Simulation summary

Within r²SCAN, O4PRb2Tl (Imm2, No. 44) (on the lattice of K2TlPO4) is found to have an onset of the high-absorption region (α ≥ 10/μm) of 4.749 eV, an optical reflectance for 589 nm light of 8.948 %, a refractive index at 589 nm of 1.854, a k at 589 nm of 0.000, a refractive index at 193 nm of 2.018 and a k at 193 nm of 0.878.
InPu2Rh2 (P4/mbm, No. 127) was studied in HSE06, where its DOS near E_F (about ±0.2 eV) equals 0.343 states/eV per atom, its spin polarization near E_F equals -7.22 % and its maximum atom-resolved spin moment equals 4.681 μ_B.
Within PET-OMAD-S+D3(BJ) (machine-learned potential), Ga2TeS (P-6m2) (P3m1 order with 0% unlike pairs) is found to have a volume of 24 A^3/atom.
Within r²SCAN, C3Ti2V2 (R3m, No. 160) (-2% biaxial strain in the (0001) plane) is found to have an a-axis lattice constant of 2.950 Å, a lattice constant c of 28.81 Å, a crystal density of 5.363 g/cm^3, an average nearest-neighbor distance of 2.039 Å, a smallest first-neighbour distance of titanium of 2.060 Å and a longest center-to-vertex distance in the Ti coordination polyhedron of 2.220 Å.
ordered Sb2S0.5Se0.5Te2 (Cm, No. 8) was studied in r2SCAN+D3(BJ), where its volume equals 30 A^3/atom.
ordered Ga0.25Al0.75P0.25As0.75 (P3m1, No. 156) was studied in PET-OMAD-S (machine-learned potential), where its formation energy from the elements equals -0.4 eV per atom.
Co4P4Se3S (R3) was studied in GW (G0W0 from PBEsol), where its calculated minimum vertical band gap equals 1.670 eV.
ordered HfSe1.75Te0.25 (P3m1, No. 156) (-4.5% biaxial strain in the (0001) plane, other dimensions held) was studied in vdW-DF-cx, where its calculated energy band gap equals 0.0 eV.
SiBr4 (I-43m) was studied in M06-2X, where its onset of the high-absorption region (α ≥ 10/μm) equals 8.829 eV, its optical reflectance for 589 nm light equals 4.961 %, its refractive index at 589 nm equals 1.573, its k at 589 nm equals 0.000, its refractive index at 193 nm equals 1.722 and its k at 193 nm equals 0.000.
Within HISS+SOC, GaLuSn2 (P4/nmm, No. 129) is found to have a DOS near E_F (about ±0.2 eV) of 0.284 states/eV per atom.
C4H4N8 (P21/c, No. 14) (at 2 GPa) was studied in HSE06+D3(BJ), where its calculated minimum vertical band gap equals 3.332 eV.
Cl2HgSSb2Se (Cm, No. 8) (+2% biaxial strain in the (100) plane) was studied in HSE06, where its volume equals 32 A^3/atom.